Computed values

orthorhombic AlGaNP (Pmm2, No. 25) by revTPSS → calculated band gap 0.00 eV
rhombohedral ordered W0.2Mo0.8 (R-3m, No. 166) by LAK → calculated band gap 0.00 eV
NaCoF4 (Cmmm), -1% biaxial strain in the (001) plane by MACE-MPA-0 (machine-learned potential) → volume 13.9 Å³/atom
trigonal ordered Ga2.5Al0.5N2As (P3m1, No. 156) by LDA (remark: doubtful: it includes the strain energy of another functional's geometry) → formation energy -0.34 eV/atom
Na2ZnBr4 (Pnma), +0.8% biaxial strain in the (001) plane by PBEsol → mean electron effective mass 0.35 m_e
WMoS4, sheet, +2% uniaxial strain in its plane, at right angles to a shortest lattice vector, other dimensions held by vdW-DF-cx → electron affinity 4.42 eV
BaAl2ZrO6 (R32), at 1.5 GPa by PBE → mean electron effective mass 1.17 m_e
tetragonal CTe2Ti2 (I4/mmm, No. 139) by rev-vdW-DF2 → density 5.404 g/cm³, mean distance to the nearest neighbour 2.380 Å, lattice constant a 4.133 Å, lattice constant c 13.06 Å, mean distance from the Ti site to its 2 nearest neighbours 2.067 Å
1T-CrSe2, under biaxial strain of -1.5% in the (0001) plane by LDA → net magnetic moment 0.70 μB/atom
orthorhombic CHfSiTi (Pmn21, No. 31) by PBEsol → volume 13.5 Å³/atom
SnSi5 (Cmc21) by PBE → formation energy 0.19 eV/atom
trigonal indium gallium aluminum phosphide InGaAlP3 (P3m1, No. 156), under biaxial strain of -1% in the (0001) plane by PBEsol → strain normal to the (0001) plane 0.547 %
ZrSi2O6 (C2), +2% uniaxial strain along [100], other dimensions held by HSE06@PBE → calculated band gap 6.78 eV
tetragonal magnesium sulfide MgS3 (P-421m, No. 113) by SCAN (remark: doubtful: it includes the strain energy of another functional's geometry) → formation energy -0.61 eV/atom
tetragonal lead arsenide Pb4As (I4/mmm, No. 139) by SevenNet-0 (machine-learned potential) → volume 29.9 Å³/atom
hexagonal C3SiV4 (P63/mmc, No. 194), constrained to the Nb4C3Si lattice by rev-vdW-DF2 → density of states within about 0.4 eV of the Fermi level 0.849 states/eV per atom
rhombohedral hafnium tungsten carbide Hf4WC5 (R-3m, No. 166) by r2SCAN+rVV10 (remark: doubtful: it includes the strain energy of another functional's geometry) → formation energy -0.95 eV/atom
HfMoN2 (P-3m1) by PW91 (remark: doubtful) → density of states within about 0.2 eV of the Fermi level 0.261 states/eV per atom
monoclinic platinum palladium cobalt silicide PtPdCo2Si4 (Pm, No. 6) by MACE-MPA-0 (machine-learned potential) → formation energy -0.55 eV/atom
ZrTi3NbN5 (I4mm), +2.4% biaxial strain in the (001) plane by CHGNet 0.3.0 (machine-learned potential) → volume 10.8 Å³/atom
TaNb2C3 (R32), +3% uniaxial strain along [0001] by SCAN → density of states within about 0.2 eV of the Fermi level 0.773 states/eV per atom
tetragonal barium lead zirconium oxide BaPbZr2O6 (P4/mmm, No. 123) by LAK → calculated band gap 3.80 eV
rhombohedral hafnium tin sulfide HfSn3S8 (R-3m, No. 166), under uniaxial strain of -1% in the [1-100] direction by HSE06@PBE → calculated smallest direct gap 1.563 eV
rhombohedral ordered In0.5Ga0.5Se0.5Te0.5 (R3m, No. 160) by PBE+D3(BJ) → formation energy -0.39 eV/atom